- CaN2Zr (R-3m), at 600 K: r²SCAN frequency below which heat is carried (50%) 131 cm-1, frequency below which heat is carried (90%) 323 cm-1